Computed values

| compound | symmetry | system | method | b* (yellowness/blueness) | metric chroma (C*) | flat-surface absorptance averaged over the solar spectrum [%] | visible light transmission (VLT) at 10 nm film thickness [%] | width of the photon-energy interval showing hyperbolic behaviour [eV] | polarization contrast in reflectance at 633 nm [points] |
|---|---|---|---|---|---|---|---|---|---|
| Pd2In3 | P-3m1 | wavelength: 633, thickness: 10 | PBEsol | 2 | 2 | 39 | 23 | 0.00 | 3 |
| Li5Ni3N3 | P-62m | wavelength: 633, thickness: 10 | PBE | 2 | 2 | 54 | 63 | 0.73 | 61 |